We ran r2SCAN meta-GGA on Zn substituting for Al in Al2Cu [P-3m1] (5.56% Zn) and found that its average DOS within approximately ±0.4 eV of the Fermi level is 0.259 states/eV per atom.
When 1T-PtSe2 [P-3m1] is calculated with rev-vdW-DF2, the average DOS within approximately ±0.4 eV of the Fermi level is 0.252 states/eV per atom.
We ran optB88-vdW on Pt [Fm-3m] and found that its average DOS within approximately ±0.4 eV of the Fermi level is 1.498 states/eV per atom.
When TiTaC2 [R-3m] is calculated with DFT (PBEsol), the average DOS within approximately ±0.4 eV of the Fermi level is 0.297 states/eV per atom.
We ran DFT-LDA on a Sb-for-Mo substitution in TiMoN2 (titanium molybdenum nitride) [No. 187] (25% Sb) and found that its average DOS within approximately ±0.4 eV of the Fermi level is 0.422 states/eV per atom.
When a Pt-for-Ni substitution in intermetallic NiSc [No. 123] (under +3% of biaxial strain in the (001) plane, 12.5% Pt) is calculated with WC, the average DOS within approximately ±0.4 eV of the Fermi level is 0.706 states/eV per atom.
We ran DFT (PBE) on Ni substituting for Ag (site 2 of 4) in AgAlTe2 [Pm] (1 in 8) and found that its average DOS within approximately ±0.4 eV of the Fermi level is 0.446 states/eV per atom.
We ran DFT (PBE) on a Cr-for-Mn substitution in L12 MnNi3 [No. 221] (1 in 8) and found that its average DOS within approximately ±0.4 eV of the Fermi level is 1.060 states/eV per atom, its spin polarisation near the Fermi level is 8.91 %, its total magnetic moment per cell is 36 Bohr magnetons and its maximum local spin moment is 3.242 Bohr magnetons.
We ran r2SCAN meta-GGA on the neutral As vacancy (8-fold site) in WAs2 (tungsten arsenide) [No. 12] (36-atom cell) and found that its average DOS within approximately ±0.4 eV of the Fermi level is 0.430 states/eV per atom.
We ran PW91 on Nb2CN [P3m1] and found that its average DOS within approximately ±0.4 eV of the Fermi level is 0.634 states/eV per atom.
We ran DFT (PBE) on a Co-for-Fe substitution in Li2Fe2PAs [No. 99] (1 in 8) and found that its average DOS within approximately ±0.4 eV of the Fermi level is 0.447 states/eV per atom, its spin polarisation near the Fermi level is -12.14 %, its total magnetic moment per cell is 1.034 Bohr magnetons and its maximum local spin moment is 0.560 Bohr magnetons.
When Sb substituting for Se (next to 1 Mo and 2 Re) in ReMoS2Se2 [C2/m] (25% Sb) is calculated with DFT (PBEsol), the average DOS within approximately ±0.4 eV of the Fermi level is 0.259 states/eV per atom.
We ran LAK on the neutral W vacancy in TaWO4 (tantalum tungsten oxide) [No. 65] (24-atom cell) and found that its average DOS within approximately ±0.4 eV of the Fermi level is 0.257 states/eV per atom.
When an In-for-Si substitution in Mn2CdSi (manganese cadmium silicide) [No. 123] (25% In) is calculated with DFT (PBE), the average DOS within approximately ±0.4 eV of the Fermi level is 0.639 states/eV per atom, the spin polarisation near the Fermi level is -37.88 %, the total magnetic moment per cell is 18.61 Bohr magnetons and the maximum local spin moment is 2.305 Bohr magnetons.
When intermetallic MnFe2Pd3Ni6 [No. 6] is calculated with DFT (PBEsol), the average DOS within approximately ±0.4 eV of the Fermi level is 0.778 states/eV per atom, the spin polarisation near the Fermi level is -40.59 % and the maximum local spin moment is 3.439 Bohr magnetons.
We ran r2SCAN meta-GGA on NbMoCr2Al2C2 [P3m1] (remark: doubtful: the average over energy may be far from the value at the Fermi level itself, and can even change the other way) and found that its average DOS within approximately ±0.4 eV of the Fermi level is 0.592 states/eV per atom.
When a Si-for-Ge substitution in Ti4AlGeC2 [No. 187] (1 in 4) is calculated with DFT-LDA, the average DOS within approximately ±0.4 eV of the Fermi level is 0.387 states/eV per atom.
We ran PBE+D3 on a C-for-N substitution in In2NP [No. 160] (1 in 7) and found that its average DOS within approximately ±0.4 eV of the Fermi level is 0.139 states/eV per atom.
We ran DFT (PBE) on a sheet of VSnSe2S2 (remark: doubtful: the average over energy may be far from the value at the Fermi level itself, and can even change the other way) and found that its average DOS within approximately ±0.4 eV of the Fermi level is 0.447 states/eV per atom.
When Ni2Si (nickel silicide) [No. 69] is calculated with DFT (PBE), the average DOS within approximately ±0.4 eV of the Fermi level is 0.472 states/eV per atom.
When a Cu-for-Ni substitution in half-Heusler NiMnSb (12.5% Cu) is calculated with DFT (PBEsol), the average DOS within approximately ±0.4 eV of the Fermi level is 0.300 states/eV per atom, the total magnetic moment per cell is 33 Bohr magnetons and the maximum local spin moment is 3.630 Bohr magnetons.
We ran DFT (PBE) on SrCaIr2O6 [Amm2] and found that its average DOS within approximately ±0.4 eV of the Fermi level is 0.486 states/eV per atom, its spin polarisation near the Fermi level is -5.96 %, its maximum local spin moment is 0.154 Bohr magnetons and its ΔH_mix relative to CaIrO3 (Cmcm) and SrIrO3 (Cmcm) is 5.210 meV atom⁻¹.
When the neutral Pd vacancy in Heusler LiPd2Ge (32-atom cell) is calculated with LAK, the average DOS within approximately ±0.4 eV of the Fermi level is 0.375 states/eV per atom.
When kotulskite (PdTe) [P63/mmc] is calculated with WC, the average DOS within approximately ±0.4 eV of the Fermi level is 0.504 states/eV per atom.
We ran DFT (PBE) on an Al-for-Ni substitution in B20 NiSi [No. 198] (25% Al) and found that its average DOS within approximately ±0.4 eV of the Fermi level is 0.410 states/eV per atom.
We ran DFT (PBEsol) on a Cu-for-Pd substitution (next to 4 Co, 4 Pd and 4 Pt) in intermetallic MnCoPd3Pt3 [No. 115] (16.7% Cu) and found that its average DOS within approximately ±0.4 eV of the Fermi level is 1.091 states/eV per atom, its spin polarisation near the Fermi level is -29.35 %, its total magnetic moment per cell is 14.6 Bohr magnetons and its maximum local spin moment is 3.715 Bohr magnetons.
When a neutral Ti vacancy in HfZrTiN3 [P3m1] (24-atom cell) is calculated with r2SCAN meta-GGA, the average DOS within approximately ±0.4 eV of the Fermi level is 0.283 states/eV per atom.
When Si substituting for As in In2NAs [P-4m2] (1 in 8) is calculated with PBE+D3(BJ), the average DOS within approximately ±0.4 eV of the Fermi level is 0.235 states/eV per atom.
When Ti4Si3Ge [No. 10] is calculated with r2SCAN meta-GGA, the average DOS within approximately ±0.4 eV of the Fermi level is 0.531 states/eV per atom.
We ran DFT (PBEsol) on intermetallic Sc2ZnAl [No. 225] and found that its average DOS within approximately ±0.4 eV of the Fermi level is 0.629 states/eV per atom.
When a Cl-for-Se substitution (site 2 of 4) in 4Hc-TaSe2 (1 in 24) is calculated with PBE+D3(BJ) (remark: doubtful), the average DOS within approximately ±0.4 eV of the Fermi level is 0.628 states/eV per atom.
We ran DFT (PBE) on RuWO5 (ruthenium tungsten oxide) [No. 6] and found that its average DOS within approximately ±0.4 eV of the Fermi level is 0.274 states/eV per atom.